Q: What does r²SCAN give for a (31-1)-oriented ordered Mg0.2Cd0.8O surface (C2/m, monoclinic)?
A: The surface energy is 1.05 J/m2.

Q: What does r²SCAN give for SnGe20Si11 (I-42m, tetragonal)?
A: The formation energy is 0.02 eV/atom.